Computed values

Mo (110), bare, trimethylgallium adsorbed, 1.12 nm² surface unit cell; r²SCAN+rVV10 (remark: a lower, reacted state exists); closest approach of the molecule's Ga to any surface Mo atom 2.72 Å; closest approach of the molecule's C to any surface Mo atom 2.58 Å; maximum relative elongation of the molecule's Ga–C bonds on adsorption 4 %; net Bader charge on the adsorbed molecule -0.54 e